DFT results

the reactant complex of the gas-phase abstraction Ir(acac)(CO)2 + H → Ir(CH3C(O)CHC(CH2)O)(CO)2 + H2, doublet; acac: acetylacetonate by PBE0-D3(BJ)//ωB97X-D3(BJ) (remark: not checked against measurements) -> enthalpy at 298 K relative to the separated reactants -112.9 kJ/mol
ligand-exchange intermediate for NbF5(g) + BH3(g) → NbHF4(g) + BH2F(g), singlet, with both the old and the new bonds by PW6B95-D3(BJ)//ωB97X-D3(BJ) (remark: not checked against measurements) -> enthalpy at 298 K relative to the separated reactants -62.6 kJ/mol
reactant complex (RC) for the abstraction HfF4(g) + CH3(g) → HfF3(g) + CH3F(g), doublet by r²SCAN-D4//ωB97X-D3(BJ) (remark: not checked against measurements; strong spin-orbit coupling is left out) -> enthalpy at 298 K relative to the separated reactants -22.2 kJ/mol
intermediate of the gas-phase reaction Al(CH3)3 + Si(OH)3(Si(OH)3) → Al(Si(OH)3)(CH3)2 + Si(OH)3(CH3), singlet, whose only reacting bonds are the old Si-Si and the new Si-C; second reactant: a molecular model of an oxygen vacancy, which is an Si-Si bond; surface modeled: silica by PBE0-D3(BJ)//ωB97X-D3(BJ) (remark: not checked against measurements) -> enthalpy at 298 K relative to the separated reactants -87.1 kJ/mol
product-side complex on the gas-phase silylation pathway from TaF5 + SiHCl3 to Ta(SiCl3)F4 + HF, singlet by r²SCAN-D4//ωB97X-D3(BJ) (remark: not checked against measurements) -> enthalpy at 298 K relative to the separated reactants 129.9 kJ/mol
product complex of the gas-phase reaction Zr(N(CH3)2)4 + Si(OH)(NH2)3 → Zr(OSi(NH2)3)(N(CH3)2)3 + HN(CH3)2, singlet; second reactant: a molecular model of a silanol on nitride; surface modeled: silicon nitride by PBE0-D3(BJ)//ωB97X-D3(BJ) (remark: not checked against measurements) -> enthalpy at 298 K relative to the separated reactants -157.8 kJ/mol
the product complex of the gas-phase protolysis Rh(cod)Cp + N2H4 → Rh(NH2NH)(cod) + CpH, singlet; cod: 1,5-cyclooctadiene by PBE0-D3(BJ)//ωB97X-D3(BJ) (remark: not checked against measurements) -> enthalpy at 298 K relative to the separated reactants 82.7 kJ/mol
product complex of the gas-phase protolysis Ir(MeCp)(chd) + N2H4 → Ir(NH2NH)(chd) + MeCpH, singlet; MeCpH: 1-methylcyclopentadiene, chd: 1,3-cyclohexadiene by ωB97M-V//ωB97X-D3(BJ) (remark: not checked against measurements) -> enthalpy at 298 K relative to the separated reactants 87.8 kJ/mol
pre-reaction complex of the gas-phase reaction SiCl3(CH2CH2CH3) + Si(NH2)3 → SiCl2(CH2CH2CH3) + SiCl(NH2)3, doublet; second reactant: a molecular model of a K centre, which is a threefold Si with an unpaired electron; surface modeled: silicon nitride by PW6B95-D3(BJ)//ωB97X-D3(BJ) (remark: not checked against measurements) -> enthalpy at 298 K relative to the separated reactants -22.8 kJ/mol
encounter complex for gas-phase conversion of AlCl3 and SiH(CH3)3 into AlHCl2 and SiCl(CH3)3 by ligand exchange, singlet by PBE0-D3(BJ)//ωB97X-D3(BJ) (remark: not checked against measurements) -> enthalpy at 298 K relative to the separated reactants -65.0 kJ/mol
entrance complex for the Ti(CH3)Cl2 + HCl abstraction channel of the gas-phase H + Ti(CH3)Cl3 reaction, doublet by r²SCAN-D4//ωB97X-D3(BJ) (remark: not checked against measurements) -> enthalpy at 298 K relative to the separated reactants -3.9 kJ/mol
encounter complex for gas-phase conversion of RhF6 and SiH2Cl2 into RhHF5 and SiHCl2F by ligand exchange, quartet by ωB97M-V//ωB97X-D3(BJ) (remark: not checked against measurements) -> enthalpy at 298 K relative to the separated reactants -21.5 kJ/mol
reactant-side complex (gas-phase protolysis, MoOCl4 + HCOOH → MoO(HCOO)Cl3 + HCl), singlet by PBE0-D3(BJ)//ωB97X-D3(BJ) (remark: not checked against measurements) -> enthalpy at 298 K relative to the separated reactants -58.6 kJ/mol
the reactant complex of the gas-phase ligand exchange Pt(MeCp)(CH3)3 + AlH3 → PtH(MeCp)(CH3)2 + AlH2(CH3), singlet by PW6B95-D3(BJ)//ωB97X-D3(BJ) (remark: not checked against measurements) -> enthalpy at 298 K relative to the separated reactants -74.7 kJ/mol
intermediate in the oxidative addition reaction Ni(PF3)3 + H2 → NiH2(PF3)3 in the gas phase, singlet, with both the old and the new bonds by PBE0-D3(BJ)//ωB97X-D3(BJ) (remark: not checked against measurements) -> enthalpy at 298 K relative to the separated reactants -51.6 kJ/mol
reactant complex of the gas-phase ligand exchange MoO2Br2 + Al(N(CH3)2)3 → MoO2(N(CH3)2)Br + Al(N(CH3)2)2Br, singlet by r²SCAN-D4//ωB97X-D3(BJ) (remark: not checked against measurements) -> enthalpy at 298 K relative to the separated reactants -132.3 kJ/mol
encounter complex for gas-phase conversion of Ta(CH3)3Cl2 and SiH2Cl2 into Ta(CH3)2Cl3 and SiH2ClCH3 by ligand exchange, singlet by r²SCAN-D4//ωB97X-D3(BJ) (remark: not checked against measurements) -> enthalpy at 298 K relative to the separated reactants -8.4 kJ/mol
product complex (PC) for the ligand exchange In(CH3)3(g) + BH3(g) → InH(CH3)2(g) + BH2CH3(g), singlet by r²SCAN-D4//ωB97X-D3(BJ) (remark: not checked against measurements) -> enthalpy at 298 K relative to the separated reactants -161.7 kJ/mol
the product complex of the gas-phase reaction Hf(N(CH3)2)4 + cyclo[NHSiH2NHSiH2] → Hf(cyclo[NSiH2NHSiH2])(N(CH3)2)3 + HN(CH3)2, singlet; second reactant: a molecular model of a silazane ring of two Si; surface modeled: silicon nitride by r²SCAN-D4//ωB97X-D3(BJ) (remark: not checked against measurements; a structure keeps a stray imaginary mode) -> enthalpy at 298 K relative to the separated reactants -93.1 kJ/mol
the reactant complex of the gas-phase oxidative addition Ru(chd)(CO)2 + SiH2Cl2 → RuH(SiHCl2)(chd)(CO)2, singlet; chd: 1,3-cyclohexadiene by r²SCAN-D4//ωB97X-D3(BJ) (remark: not checked against measurements) -> enthalpy at 298 K relative to the separated reactants -51.4 kJ/mol
pre-reaction complex in the gas-phase reaction of C6H5NH2 with cyclo[OSiH2OSiH2] to give C6H5NHSiH2OSiH2OH, singlet; second reactant: a molecular model of a siloxane ring of two Si; surface modeled: silica by r²SCAN-D4//ωB97X-D3(BJ) (remark: not checked against measurements) -> enthalpy at 298 K relative to the separated reactants -37.5 kJ/mol
encounter complex for gas-phase conversion of RhCl(CO)2 and SiH(CH3)3 into RhH(CO)2 and SiCl(CH3)3 by ligand exchange, singlet by r²SCAN-D4//ωB97X-D3(BJ) (remark: not checked against measurements) -> enthalpy at 298 K relative to the separated reactants -97.0 kJ/mol
the reactant complex of the gas-phase addition MoOCl3 + BH3 → MoH(BH2O)Cl3, doublet by r²SCAN-D4//ωB97X-D3(BJ) (remark: not checked against measurements) -> enthalpy at 298 K relative to the separated reactants -104.4 kJ/mol
product complex of the gas-phase ligand exchange Ti(N(CH3)2)4 + Al(CH3)3 → Ti(N(CH3)2)3(CH3) + Al(N(CH3)2)(CH3)2, singlet by r²SCAN-D4//ωB97X-D3(BJ) (remark: not checked against measurements) -> enthalpy at 298 K relative to the separated reactants -107.2 kJ/mol
product complex of the gas-phase ligand exchange Ti(N(CH3)2)3Cp + AlH3 → TiH(N(CH3)2)2Cp + AlH2(N(CH3)2), singlet by PBE0-D3(BJ)//ωB97X-D3(BJ) (remark: not checked against measurements) -> enthalpy at 298 K relative to the separated reactants -158.8 kJ/mol
ligand-exchange intermediate for InF3(g) + BH3(g) → InHF2(g) + BH2F(g), singlet, with both the old and the new bonds by PW6B95-D3(BJ)//ωB97X-D3(BJ) (remark: not checked against measurements) -> enthalpy at 298 K relative to the separated reactants -131.3 kJ/mol
encounter complex for gas-phase conversion of SiH3N(CH3)2 and Al(CH3)2Cl into SiH2ClN(CH3)2 and AlH(CH3)2 by ligand exchange, singlet by PBE0-D3(BJ)//ωB97X-D3(BJ) (remark: not checked against measurements) -> enthalpy at 298 K relative to the separated reactants -108.8 kJ/mol
the reactant complex of the gas-phase oxidative addition Pt(CH3)2 + SiH2Cl2 → Pt(SiH2Cl)(CH3)2Cl, singlet by ωB97M-V//ωB97X-D3(BJ) (remark: not checked against measurements) -> enthalpy at 298 K relative to the separated reactants -94.2 kJ/mol
the reactant complex of the gas-phase ligand exchange SiHCl3 + AlI3 → SiHCl2I + AlClI2, singlet by r²SCAN-D4//ωB97X-D3(BJ) (remark: not checked against measurements) -> enthalpy at 298 K relative to the separated reactants -22.2 kJ/mol
product complex (PC) for the abstraction AlH(CH3)2(g) + NH2(g) → Al(CH3)2(g) + NH3(g), doublet by r²SCAN-D4//ωB97X-D3(BJ) (remark: not checked against measurements) -> enthalpy at 298 K relative to the separated reactants -178.8 kJ/mol
the product complex of the gas-phase reaction NH3 + Si(OCH3)(OSiH3)3 → CH3OH + Si(NH2)(OSiH3)3, singlet; second reactant: a molecular model of a methoxy group; surface modeled: silica by PBE0-D3(BJ)//ωB97X-D3(BJ) (remark: not checked against measurements) -> enthalpy at 298 K relative to the separated reactants 15.2 kJ/mol
reactant-complex minimum on the gas-phase potential energy surface for the oxidative addition RhCl(PF3)2 + CH3CH2I → Rh(C2H5)ClI(PF3)2, singlet by PW6B95-D3(BJ)//ωB97X-D3(BJ) (remark: not checked against measurements) -> enthalpy at 298 K relative to the separated reactants -104.8 kJ/mol